Simulation summary

Compound, Symmetry, Functional, Effective hole mass mh* along the direction of smallest mass [m₀], mh* along the heaviest direction [m₀], abs(Ev↑ − Ev↓) [eV], Energy separation to the next band at the valence band maximum [eV]
Li4TeO5, I4/m, r²SCAN, 4.83, 7.13, 0.00, 0.76
AgCl, Pm-3m, r2SCAN+rVV10, 1.35, 1.35, 0.00, 0.00